Computed values

According to PBEsol+DMFT, WCoRh7 (Fmm2) has a long-time d-shell moment in the paramagnet (maximum over sites) of 0.659 μ_B, a largest instantaneous d-electron local moment of 1.627 μ_B and a quasiparticle mass enhancement of 1.382.